Calculated properties

(201)-oriented Ca2GeB2O7 surface in P-421m, O-terminated, with O, O and B beneath, from the bulk band edges / r2SCAN / ionization potential: 6.27 eV
(110)-oriented CaO2 surface in Pna21, O-terminated, with O and CaO beneath, from the bulk band edges / r2SCAN / ionization potential: 5.16 eV
(10-11)-oriented Zn2CaSb2 surface in P-3m1, Zn-terminated, with Sb beneath, from the bulk band edges / r²SCAN+rVV10 / ionization potential: 3.85 eV
(1-11)-oriented AlPSe3S surface in P1, terminated by a half-occupied layer of Se, with S beneath, from the bulk band edges / r²SCAN+rVV10 / ionization potential: 6.91 eV